InGa3PAs2Sb (Pm, #6)
functional: DFT (PBEsol)
energy of formation: -0.17 eV/atom

La, (0001) film, about 9 Å thick, with Sm for the outermost La
functional: DFT (PBE)
net moment: 4.52 μB/atom